Si dangling bond backed by two C and one N near the nitrided SiO2/4H-SiC(11-20) interface, 0.6 Å into the 4H-SiC from interface 1, total charge +1, reaction: among the atoms of Si-H, a step that forms C-H
functional: DFT-r2SCAN
remark: one path at one site in one model; a more direct path may be much lower; the same calculation in HSE06 missed its lab check
energy of the transition state relative to the neutral passivated site alone and a hole at the valence edge of 4H-SiC: 2.79 eV